Crystal & Space group & System & Functional & Remark & Result \\
\hline
ZrSi2 & Cmcm & stoichiometric composition & RPBE + transition-state theory with r2SCAN vibrations & the same calculation in r2SCAN missed its lab check on diffusion in compounds; a lower path may exist & Ea of Zr net-transport diffusivity (not tracer) at 300 °C, ∥ c 4.33 eV; log₁₀ of the c-axis Zr diffusivity for net mass transport (not the tracer diffusivity) in cm²/s at 100 °C -57.8; log₁₀ of the c-axis Zr diffusivity for net mass transport (not the tracer diffusivity) in cm²/s at 300 °C -37.4; log₁₀ of the c-axis Zr diffusivity for net mass transport (not the tracer diffusivity) in cm²/s at 400 °C -31.8 \\
gas-phase dissociation Ta(NEtMe)⁺ (rearranged) → Ta + NEtMe⁺ (rearranged) & - & - & ωB97M-V//ωB97X-D3(BJ) & not checked against measurements; a ground state's spin is unsure; an atom's spin-orbit lowering may be too small & D(0 K) 2.00 eV \\
reaction Ru(cyclo[C(CHCH3)CHCHCHCH])* → Ru* + cyclo[C(CHCH3)CHCHCHCH]* on Al-terminated RuAl(100) precovered with 7.4 Al per nm² & - & in-plane cell area 1.07 nm² & optB88-vdW//rev-vdW-DF2 & the same calculation in rev-vdW-DF2 missed its lab check on clean surfaces' barriers; an adsorbed state may be short-lived; a lower path, on which other bonds change too, may exist; only an estimate, as no saddle converged & activation barrier for the back reaction starting from separately adsorbed products 1.00 eV \\
otherwise H-terminated 4H-SiC(000-1) & - & reaction CH3Cl(g) → CH3* + Cl* (dissociative adsorption) at two neighbouring top atoms (bare C and bare C), A = 0.98 nm² per surface cell & rev-vdW-DF2//r2SCAN+rVV10 & not checked against measurements & precursor-state adsorption energy before reaction (negative = bound) -0.29 eV; reaction energy from separated reactants to product -3.66 eV \\
Ti at the Σ3 (112)[1-10] symmetric tilt grain boundary of bcc Mo & - & one solute per 0.73 nm² of boundary area & PBEsol & only its sign in r2SCAN was checked against measurements & Rice-Wang change in work of separation per solute atom, solute at its most stable site on either fracture surface (negative if embrittling) -0.21 eV \\
rutile TiO2 with 1 Al for Ti and 1 Sb for Ti in 16 formula units & - & lowest arrangement found, stress-free, space group Fmm2, the ideal rutile cell's axes a ≤ b & r2SCAN+rVV10 & this method missed its lab check; the cell is polar, so this may be a frozen ferroelectric's response; undoped rutile TiO2 comes out much too soft & soft phonon frequency for polarization along a 68 cm⁻¹; polar soft-mode frequency ωSM along b 68 cm⁻¹; c-axis soft-mode frequency 79 cm⁻¹; fraction of the a-axis ionic permittivity due to the soft mode 0.21; soft-mode dielectric strength normalised to the sum over all polar phonons (E ∥ b) 0.21; Δε_soft/ε_ion along c 0.21 \\
clean (100)-oriented TiN surface & - & reaction Hf(NMe2)4 → C8H23HfN4* + H* (by C-H scission, with the H going to the surface's N; Hf(NMe2)4 = tetrakis(dimethylamido)hafnium), A = 1.16 nm² per cell & optB88-vdW//r2SCAN+rVV10 & not checked against measurements & reaction energy to the adsorbed products, relative to the separated reactants -1.60 eV \\
Al in place of one Rh atom 1.2 Å below the Rh(110) surface & - & - & rev-vdW-DF2 & this method missed its lab check on pure metals & formation energy of substitutional Al on the Rh site (referenced to the elemental solids) -2.09 eV \\
polar orthorhombic (space group No. 29) HfO2 co-substituted with La (12.5% of cation sites) and Ti (6.25% of cation sites) plus compensating O-site vacancies (3.12% of O sites) & - & fully relaxed, one Hf26La4Ti2O62 SQS, uniform shift-across (SA) switching path through Pbcm, O passing through the cation planes & r2SCAN+rVV10 & this method missed its lab check; the polar phase is strongly distorted; includes an atom's hop to another site; real films switch at far lower fields & homogeneous-switching coercive field from the path's steepest slope, forward 21.6 MV/cm; homogeneous-switching coercive field from the path's steepest slope, backward 16.6 MV/cm \\
amorphous SiO2 surface at a coverage of 4.1 F atoms per nm² & - & surface Si atom (bonded to 4 O, and to N of the adsorbate; 3.0 Å below the adsorbate-free surface's top heavy atom) beside intact adsorbed imidazole, 0.69 nm⁻² coverage & r2SCAN on r2SCAN+rVV10 geometries & one small patch, and a learned potential made the glass; the surface is metastable, as it has a lower form & atoms-in-molecules (AIM) charge on Si in the ground state 3.23 e; Bader charge of Si with the core hole (hole charge included) 3.40 e \\
wurtzite ZnO alloyed with Cd at 16.7% of the cation sites & - & no applied stress, one quasirandom Zn40Cd8O48 supercell, single-domain homogeneous reversal by way of the h-BN-type structure & PBEsol & not checked against measurements & polarization reversal barrier 115.3 meV per formula unit; energy difference between the reversed and initial states at fixed dopant positions 0.4 meV per formula unit; spontaneous polarization Ps (half the switched charge along c) 81.8 μC/cm2 \\
W(110) with a terrace Cl density of 0.9 per nm² & - & etch step *WCl4 + *Cl → WCl5(g) (the W is an adatom, and takes Cl from the terrace), surface area of 1.13 nm² per cell & rev-vdW-DF2//r2SCAN+rVV10 & not checked against measurements; its electronic state is in doubt & energy of reaction forming the adsorbed product, lowest-energy structure found 0.84 eV \\
gaseous Mo(NtBu)(NMe2) & - & name: (tert-butylimido)(dimethylamido)molybdenum & B2GP-PLYP-D3(BJ)//ωB97X-D3(BJ) & not checked against measurements; spin-contaminated & vertical ionization energy 7.00 eV; vertical electron affinity (VEA) 0.62 eV; EA (adiabatic) 0.75 eV; vertical detachment energy (VDE) of the anion 0.76 eV \\
splitting of chemisorbed CH3CH2CHC into adsorbed CH3CHCHC and a hydrogen adatom on Si-terminated C54-type TiSi2(111) & - & - & r2SCAN+rVV10//rev-vdW-DF2 & not checked against measurements & reaction energy for separately adsorbed reactants and products 0.28 eV \\
reaction RhCp(CO)2(g) + 2 Al(CH3)3(g) → RhAl(s) + AlCp(g) + 2/3 CH2CHCCH(g) + 2 CO(g) + H2(g) + 10/3 CH4(g) & - & - & CCSD(T) with measured sublimation enthalpies and rev-vdW-DF2's formation energy of the solid & - & 298 K reaction enthalpy -0.07 eV \\
reaction VOCl3(g) + SiH4(g) → VO(SiH3)Cl2(g) + HCl(g) & - & - & ωB97X-D3(BJ) & - & singlet TS entropy relative to isolated reactants (T = 298 K, p = 1 bar) -132.5 J/(mol K); zero-point energy of the singlet transition state relative to the separated reactants -1.5 kJ mol⁻¹ \\